Calculated properties

Compound & System & Functional & Nearest-neighbour distance d$_{NN}$ of Cd (neighbour: Se), charge +3 [angstrom] & Displacement of Cd from the lattice site in charge state +3 [angstrom] & Nearest-neighbour distance d$_{NN}$ of Cd (neighbour: Se), charge +1 [angstrom] & Displacement of Cd from the lattice site in charge state +1 [angstrom] & Nearest-neighbour distance d$_{NN}$ of Cd (neighbour: Se), charge -1 [angstrom] & Displacement of Cd from the lattice site in charge state -1 [angstrom] \\
\hline
monoclinic As$_{2}$Se$_{3}$ & Cd$_{As}$, 4e Wyckoff site, 3 Se neighbours, mean distance 2.42 Å & DD-RSH-CAM & 2.66 & 2.31 & 2.60 & 1.40 & 2.60 & 0.31 \\